The recoil ejection of GeBr from the surface of clean Ge(100)-p(2×2) buckled-dimer surface after addition of 6.3 Br atoms per nm² (one run with GeBr recoiling as a unit at an initial 7.012 eV along the outward normal, bound to the surface by 3 Ge–Ge bonds, its Ge starting 2.18 Å below the uppermost atom, 1.28 nm² supercell at 0 K) was studied in r2SCAN molecular dynamics, where its force pulling the GeBr fragment back toward the surface at 190.74 fs equals 0.77 eV/Å, its force pulling the GeBr fragment back toward the surface at 240.33 fs equals 0.28 eV/Å and its force pulling the GeBr fragment back toward the surface at 295.15 fs equals 0.23 eV/Å.